HSE06 on r²SCAN geometries run on amorphous indium gallium zinc oxide with an atomic ratio of In:Ga:Zn = 1:2:1, interstitial H (charge 0; with a neutral H atom or a hole on O) (remark: not checked against measurements; a learned potential made the glass; such forms are almost never the stable ones; some sites aren't minima in HSE06; some sites ionize in HSE06) finished: site-averaged root-mean-square width of the overall ESR hyperfine envelope from In, Ga and H nuclei (9 sites) = 20.3 mT, SD of the complete ESR hyperfine pattern from In, Ga and H (minimum of 9 sites) = 15.3 mT, rms width of the whole ESR spectrum from In, Ga and H hyperfine splittings (largest of 9 sites) = 27.2 mT, 1σ spread among 9 sites in the standard deviation of the whole electron spin resonance pattern due to indium, gallium and hydrogen hyperfine splittings = 3.2 mT
HSE06 on r²SCAN geometries run on InGaZnO4 with an amorphous structure, O vacancy (charge +1; the missing O was bonded to 2 In, 1 Ga and 1 Zn; nearest metals In at 2.0 Å, Zn at 2.2 Å, Ga at 2.3 Å, In at 2.8 Å and Zn at 3.2 Å) (remark: not checked against measurements; a learned potential made the glass; it may ionize in a larger cell; this form is never the stable one in HSE06) finished: standard deviation of the full EPR spectrum due to In, Ga and H hyperfine splittings = 343.5 mT, second-moment width √M_2 of the full In, Ga and H ESR hyperfine envelope omitting the nucleus with the largest share of M_2 = 11.3 mT, spin participation number divided by the number of atoms in the cell (N ≈ 170) = 0.041
r2SCAN run on amorphous indium gallium zinc oxide with an atomic ratio of In:Ga:Zn = 3:1:1, O vacancy (charge +1; the missing O was bonded to 3 In and 1 Ga; nearest metals Ga at 1.7 Å, In at 2.2 Å, In at 2.5 Å, In at 2.9 Å and In at 3.4 Å) (remark: not checked against measurements; a learned potential made the glass; this form is never the stable one in HSE06) finished: standard deviation of the full EPR spectrum due to In, Ga and H hyperfine splittings = 199.0 mT, second-moment width √M_2 of the full In, Ga and H ESR hyperfine envelope omitting the nucleus with the largest share of M_2 = 32.7 mT, spin participation number divided by the number of atoms in the cell (N ≈ 170) = 0.058
r2SCAN run on amorphous In-Ga-O with In:Ga = 1:5, O vacancy (charge +1; the missing O was bonded to 3 Ga; nearest metals Ga at 1.2 Å, Ga at 1.8 Å, Ga at 3.3 Å, Ga at 3.6 Å and Ga at 3.6 Å) (remark: not checked against measurements; a learned potential made the glass; this form is never the stable one in HSE06) finished: standard deviation of the full EPR spectrum due to In, Ga and H hyperfine splittings = 82.5 mT, second-moment width √M_2 of the full In, Ga and H ESR hyperfine envelope omitting the nucleus with the largest share of M_2 = 50.5 mT, spin participation number divided by the number of atoms in the cell (N ≈ 180) = 0.043
HSE06 on r²SCAN geometries run on amorphous Ga-Zn-O with Ga:Zn = 1:2, O vacancy (charge +1; the missing O was bonded to 4 Zn; nearest metals Zn at 1.8 Å, Zn at 2.2 Å, Zn at 2.2 Å, Zn at 2.5 Å and Zn at 3.3 Å) (remark: not checked against measurements; a learned potential made the glass; it may ionize in a larger cell; this form is never the stable one in HSE06) finished: standard deviation of the full EPR spectrum due to In, Ga and H hyperfine splittings = 4.5 mT, second-moment width √M_2 of the full In, Ga and H ESR hyperfine envelope omitting the nucleus with the largest share of M_2 = 2.5 mT, spin participation number divided by the number of atoms in the cell (N ≈ 160) = 0.076
HSE06 on r²SCAN geometries run on amorphous Ga-Zn oxide (Ga:Zn = 1:5), O vacancy (charge +1; the missing O was bonded to 4 Zn; nearest metals Zn at 1.5 Å, Zn at 2.0 Å, Zn at 2.0 Å, Zn at 2.9 Å and Zn at 3.5 Å) (remark: not checked against measurements; a learned potential made the glass; this form is never the stable one in HSE06) finished: standard deviation of the full EPR spectrum due to In, Ga and H hyperfine splittings = 0.4 mT, second-moment width √M_2 of the full In, Ga and H ESR hyperfine envelope omitting the nucleus with the largest share of M_2 = 0.2 mT, spin participation number divided by the number of atoms in the cell (N ≈ 150) = 0.069
LAK on r²SCAN geometries run on amorphous In-Ga oxide (In:Ga = 3:1), O vacancy (charge +1; the missing O was bonded to 4 In; nearest metals In at 2.0 Å, In at 2.3 Å, In at 2.6 Å, In at 3.4 Å and In at 3.9 Å) (remark: not checked against measurements; a learned potential made the glass; it may ionize in a larger cell; this form is never the stable one in HSE06) finished: standard deviation of the full EPR spectrum due to In, Ga and H hyperfine splittings = 212.9 mT, second-moment width √M_2 of the full In, Ga and H ESR hyperfine envelope omitting the nucleus with the largest share of M_2 = 56.0 mT, spin participation number divided by the number of atoms in the cell (N ≈ 180) = 0.056
LAK on r²SCAN geometries run on amorphous In-Zn-O with In:Zn = 1:5, O vacancy (charge +1; the missing O was bonded to 1 In and 3 Zn; nearest metals Zn at 2.0 Å, In at 2.0 Å, Zn at 2.3 Å, Zn at 2.4 Å and Zn at 3.6 Å) (remark: not checked against measurements; a learned potential made the glass; this form is never the stable one in HSE06) finished: standard deviation of the full EPR spectrum due to In, Ga and H hyperfine splittings = 100.5 mT, second-moment width √M_2 of the full In, Ga and H ESR hyperfine envelope omitting the nucleus with the largest share of M_2 = 4.4 mT, spin participation number divided by the number of atoms in the cell (N ≈ 150) = 0.094
r2SCAN run on In2O3 with an amorphous structure, O vacancy (charge +1; the missing O was bonded to 4 In; nearest metals In at 2.0 Å, In at 2.2 Å, In at 2.3 Å, In at 2.7 Å and In at 3.4 Å) (remark: not checked against measurements; a learned potential made the glass; it may ionize in a larger cell; this form is never the stable one in HSE06) finished: standard deviation of the full EPR spectrum due to In, Ga and H hyperfine splittings = 201.7 mT, second-moment width √M_2 of the full In, Ga and H ESR hyperfine envelope omitting the nucleus with the largest share of M_2 = 94.5 mT, spin participation number divided by the number of atoms in the cell (N ≈ 180) = 0.091
LAK on r²SCAN geometries run on amorphous indium gallium zinc oxide with an atomic ratio of In:Ga:Zn = 1:3:2, O vacancy holding one H (charge 0; as H on metal; the missing O was bonded to 2 Ga and 1 Zn; nearest metals Ga at 1.7 Å, Zn at 1.9 Å, Ga at 1.9 Å, Ga at 2.9 Å and Zn at 3.5 Å) (remark: not checked against measurements; a learned potential made the glass; this form is never the stable one in HSE06) finished: standard deviation of the full EPR spectrum due to In, Ga and H hyperfine splittings = 95.5 mT, second-moment width √M_2 of the full In, Ga and H ESR hyperfine envelope omitting the nucleus with the largest share of M_2 = 20.8 mT, spin participation number divided by the number of atoms in the cell (N ≈ 170) = 0.040
r2SCAN run on amorphous Ga-Zn oxide (Ga:Zn = 1:1), O vacancy (charge +1; the missing O was bonded to 1 Ga and 2 Zn; nearest metals Ga at 1.6 Å, Zn at 1.6 Å, Zn at 2.5 Å, Ga at 3.3 Å and Ga at 3.3 Å) (remark: not checked against measurements; a learned potential made the glass; this form is never the stable one in HSE06) finished: standard deviation of the full EPR spectrum due to In, Ga and H hyperfine splittings = 50.6 mT, second-moment width √M_2 of the full In, Ga and H ESR hyperfine envelope omitting the nucleus with the largest share of M_2 = 2.9 mT, spin participation number divided by the number of atoms in the cell (N ≈ 160) = 0.046
HSE06 on r²SCAN geometries run on amorphous indium gallium zinc oxide with an atomic ratio of In:Ga:Zn = 5:1:3, O vacancy (charge +1; the missing O was bonded to 2 In and 2 Zn; nearest metals Zn at 1.7 Å, In at 2.1 Å, In at 2.2 Å, Zn at 2.9 Å and Zn at 3.4 Å) (remark: not checked against measurements; a learned potential made the glass; the structure isn't a minimum in HSE06; it may ionize in a larger cell; this form is never the stable one in HSE06) finished: standard deviation of the full EPR spectrum due to In, Ga and H hyperfine splittings = 167.3 mT, second-moment width √M_2 of the full In, Ga and H ESR hyperfine envelope omitting the nucleus with the largest share of M_2 = 30.8 mT, spin participation number divided by the number of atoms in the cell (N ≈ 170) = 0.075
r2SCAN run on amorphous indium gallium zinc oxide with an atomic ratio of In:Ga:Zn = 1:3:6, interstitial H (charge 0; as H on metal; nearest metals Zn at 1.8 Å, Zn at 2.4 Å, Ga at 2.7 Å, Ga at 2.8 Å and In at 3.3 Å) (remark: not checked against measurements; a learned potential made the glass; the structure isn't a minimum in HSE06; this form is never the stable one in HSE06) finished: standard deviation of the full EPR spectrum due to In, Ga and H hyperfine splittings = 18.6 mT, second-moment width √M_2 of the full In, Ga and H ESR hyperfine envelope omitting the nucleus with the largest share of M_2 = 1.5 mT, spin participation number divided by the number of atoms in the cell (N ≈ 150) = 0.030
LAK on r²SCAN geometries run on Ga2O3 with an amorphous structure, O vacancy holding one H (charge 0; as H on metal; the missing O was bonded to 3 Ga; nearest metals Ga at 1.9 Å, Ga at 2.0 Å, Ga at 3.0 Å, Ga at 3.0 Å and Ga at 3.0 Å) (remark: not checked against measurements; a learned potential made the glass; this form is never the stable one in HSE06) finished: standard deviation of the full EPR spectrum due to In, Ga and H hyperfine splittings = 145.2 mT, second-moment width √M_2 of the full In, Ga and H ESR hyperfine envelope omitting the nucleus with the largest share of M_2 = 8.0 mT, spin participation number divided by the number of atoms in the cell (N ≈ 180) = 0.024
r2SCAN run on amorphous In-Ga-Zn oxide (In:Ga:Zn = 2:1:2), interstitial H (charge 0; as H on metal; nearest metals Zn at 1.7 Å, In at 2.0 Å, Zn at 3.1 Å, In at 3.2 Å and Ga at 3.3 Å) (remark: not checked against measurements; a learned potential made the glass; the structure isn't a minimum in HSE06; this form is never the stable one in HSE06) finished: standard deviation of the full EPR spectrum due to In, Ga and H hyperfine splittings = 21.4 mT, second-moment width √M_2 of the full In, Ga and H ESR hyperfine envelope omitting the nucleus with the largest share of M_2 = 16.6 mT, spin participation number divided by the number of atoms in the cell (N ≈ 160) = 0.054
LAK on r²SCAN geometries run on amorphous indium gallium zinc oxide with an atomic ratio of In:Ga:Zn = 5:1:6, O vacancy holding one H (charge 0; as H on metal; the missing O was bonded to 2 In and 2 Zn; nearest metals In at 2.0 Å, Zn at 2.0 Å, In at 2.2 Å, Zn at 2.7 Å and Ga at 3.6 Å) (remark: not checked against measurements; a learned potential made the glass; this form is never the stable one in HSE06) finished: standard deviation of the full EPR spectrum due to In, Ga and H hyperfine splittings = 504.7 mT, second-moment width √M_2 of the full In, Ga and H ESR hyperfine envelope omitting the nucleus with the largest share of M_2 = 14.9 mT, spin participation number divided by the number of atoms in the cell (N ≈ 160) = 0.030